Simulation summary

We ran r2SCAN+rVV10 on RuO4 adsorbed on a full inhibitor layer of butanal (bound by butanal → C4H7O* + ½ H2; 5.6 per nm²), less one molecule per cell, on bare TiN(100) (1.78 nm² cell) and found that its shortest oxygen–titanium distance, from the molecule to the surface is 1.77 Å, its height of the precursor's Ru relative to the undisturbed layer's topmost non-H atom is -2.7 Å and its net Bader charge of the adsorbed molecule is -1.28 e.